alpha-quartz GeO2 (space group P3121), N on O's site next to N on O's site, charge +1, C1 symmetry / RPBE at r2SCAN's lattice / bond length N-N (at the defect): 1.366 Å